Calculated properties

According to hybrid DFT (HSE06), the point defect Au<sub>Sn</sub> in cassiterite (tin dioxide) (charge 0, spin 1/2, about C2h symmetry, nucleus: Sn with 6 O at 2.02 to 2.07 Å, 3.75 Å from the atom with the most spin, mean of 2 alike) (remark: the isotropic part lacks core polarization) has an isotropic ¹¹⁹Sn hyperfine coupling a of 15.2 MHz and an axial ¹¹⁹Sn hyperfine coupling b (A∥ = a + 2b) of -5.67 MHz.